Simulation summary

Compound, Method, Remark, ΔE_diss(0 K) [eV]
gas-phase dissociation SiMe2(CF3)⁻ → SiMe(CF3)⁻ + CH3, ωB97M-V//ωB97X-D3(BJ), not checked against measurements, 3.15
gas-phase dissociation Si(CH2SiMe3)(OMe)3⁺ (in loosely held pieces) → Si(CH2SiMe3)(OMe)2⁺ + OCH3, ωB97M-V//ωB97X-D3(BJ), not checked against measurements, 2.42
gas-phase elimination of an atomic chlorine anion from RhCl₃⁻ to leave RhCl₂, ωB97M-V//ωB97X-D3(BJ), not checked against measurements; a ground state's spin is unsure, 2.59
F atom loss from gas-phase GeF₂(NH₂)₂⁻ to give GeF(NH₂)₂⁻, ωB97M-V//ωB97X-D3(BJ), not checked against measurements, 3.53
the gas-phase dissociation BH2Ph⁻ → BHPh + H⁻, ωB97M-V//ωB97X-D3(BJ), not checked against measurements, 4.25
reaction ZrH₂F⁺(g) → ZrHF(g) + H⁺(g), ωB97M-V//ωB97X-D3(BJ), not checked against measurements, 9.13
gas-phase dissociation RuCp(allyl)(CO)⁺ → Ru(allyl)(CO)⁺ + Cp, ωB97M-V//ωB97X-D3(BJ), not checked against measurements, 4.09
the gas-phase dissociation AuCl⁻ → Au + Cl⁻, ωB97M-V//ωB97X-D3(BJ), not checked against measurements, 1.40